Simulation summary

At the MACE-MPA-0 (machine-learned potential) level, Au replacing Hg in Hg3AsS4Br (#186) (1 in 12) shows a substitution energy of 0.59 eV.
According to PBEsol, Sb replacing Te (site 3 of 3) in Ag2AlTe3 (#9) (1 in 18) (remark: doubtful: the cells may differ in a second way, such as a distortion that only some of them made, so their differences needn't come from the stated change) has a density of states within about 0.4 eV of the Fermi level of 0.296 states/eV per atom.